{"formula": "tetragonal AlB2N2P", "sg": "#119", "case": "-1.2% uniaxial strain along [100]", "xc": "GGA-PBEsol", "electron effective mass m* [m_0]": 0.33}
{"formula": "tetragonal BeCd2SeTe2", "sg": "#119", "xc": "GGA-PBE", "electron effective mass m* [m_0]": 0.11}
{"formula": "orthorhombic CaN4Sr3Zn2", "sg": "#38", "xc": "optB88-vdW", "electron effective mass m* [m_0]": 0.36}
{"formula": "cubic Cd3MgTe4", "sg": "#215", "xc": "r²SCAN", "electron effective mass m* [m_0]": 0.12}